Simulation summary

Formula & Case & Functional & Remark & 2D density of Hf(film)···W(electrode) close contacts [per nm²] & Length of the shortest contact between hafnium in the film and tungsten in the electrode [angstrom] & Average Hf(film)–W(electrode) contact distance [angstrom] \\
\hline
a shorted capacitor of polar (Pca21) Hf0.5Zr0.5O2 (001) between W(110) electrodes & 8 cation planes thick, ordered alloy, bcc W strained to fit the film, abrupt single-domain model, polarization counted from cubic fluorite, with Ti in place of the metal of the electrode's first plane at its top interface, polarized away from the top interface, at the interface that the polarization points toward & r²SCAN+rVV10 & not checked against measurements & 15.1 & 2.83 & 3.29 \\